First-principles data

With HSE, we obtain for a pair made of a W dopant on a Hf site and a Ba dopant on a Hf site (WHf–BaHf) in monoclinic HfO2 (P21/c, #14) (charge -2, spin 1, about C1 symmetry, nucleus: Hf with 7 O at 2.06 to 2.27 Å, 3.41 Å from the atom with the most spin) a net spin on the atom (in its Voronoi cell) of 0.003 electrons and a net d spin on the atom (in its PAW sphere) of 0.003 electrons.

Calculations on interstitial Ru (Ru_i) in 4H-SiC (4H polytype, charge +1, spin 1/2, about Cs symmetry, nucleus: Si with 4 C at 1.78 to 2.02 Å and 1 Ru at 2.14 Å, 2.14 Å from the atom with the most spin) with DD-PBE0 on HSE06 geometries yield a net spin on the atom (in its Voronoi cell) of 0.036 electrons.

Calculations on a pair made of interstitial Co and a substitutional Zn dopant (Co_i–Zn_Si) in Si (charge -1, spin 1, about C3v symmetry, nucleus: Si with 4 Si at 2.34 to 2.37 Å, 4.44 Å from the atom with the most spin, mean of 6 alike) with r2SCAN on HSE06 geometries yield a net spin on the atom (in its Voronoi cell) of 0.011 electrons.

With r2SCAN on HSE06 geometries, we obtain for a Ru dopant on a Ti site (RuTi) in rutile TiO2 (charge +2, spin 1, about C2 symmetry, nucleus: Ti with 6 O at 1.89 to 2.13 Å, 3.66 Å from the atom with the most spin, mean of 2 alike) a net spin on the atom (in its Voronoi cell) of 0.009 electrons.